According to r2SCAN+rVV10, a N-for-Sb substitution (N_Sb) in GaSb has a distance from the N atom to its nearest neighbour, Ga (charge -2) of 2.05 Å and a displacement of the N atom from the lattice site (charge -2) of 0.05 Å. At the DD-RSH-CAM level, a N interstitial defect (N_i) in β-Ga2O3 (remark: the guest may have taken a host atom's site) shows a distance from the N atom to its nearest neighbour, Ga (charge -3) of 1.81 Å.